Task: estimate the r2SCAN+rVV10 result for Ag3SbSe2S2 in Pmn21.
Answer: calculated band gap 0.37 eV

Task: estimate the rev-vdW-DF2 result for OF2 in Imm2.
Answer: calculated band gap 2.16 eV

Task: estimate the HSE06 result for Sr3Co(CN)3 in P63/m.
Answer: calculated band gap 1.69 eV

Q: What does HSE06 give for Bi2PTe3I3 in P31m?
A: The calculated band gap is 1.44 eV.